Computed values

DFT-HSE06 predicts that O_i near the interfaces of HfO2 with a SiO2 interlayer on Si(110) (within the amorphous SiO2 layer, 0.7 Å from its boundary with the upper (110) face of Si (interface 1), q = 0: bound to 2 Si, q = -2: bound to 2 Si) (remark: one site in one model; one charge is only metastable; its rebonding leaves an atom further out short of a bond; the defect moves or rebonds away from this site; its depth differs with its charge; this method missed its lab check) has a Fermi energy relative to the Si VBM at which charge states 0 and -1 are equally stable of 4.05 eV, an E_C − E_t (0/-1, Si) of -2.92 eV, a 0/-1 trap level above the valence band edge of amorphous SiO2 of 7.61 eV, a (0/-1) charge transition level below the CBM of amorphous SiO2 of -0.14 eV, a 0/-1 trap level above the valence band edge of amorphous HfO2 of 6.90 eV and a (0/-1) charge transition level below the CBM of amorphous HfO2 of -1.35 eV.
TASK predicts that B_Si + H near the Si3N4/Si(001) interface (distance from interface 1 into the Si: 0.7 Å) (remark: one site in one model; one charge is only metastable; includes a wider rearrangement of the stack; the same calculation in HSE06 missed its lab check) has a Fermi energy relative to the Si VBM at which charge states +2 and +1 are equally stable of -0.17 eV, a Fermi energy relative to the Si VBM at which charge states +2 and 0 are equally stable of -0.57 eV, a Fermi energy relative to the Si VBM at which charge states +1 and 0 are equally stable of -0.97 eV, a Fermi energy relative to the Si VBM at which charge states 0 and -1 are equally stable of 1.43 eV and a Fermi energy relative to the Si VBM at which charge states 0 and -2 are equally stable of 1.21 eV.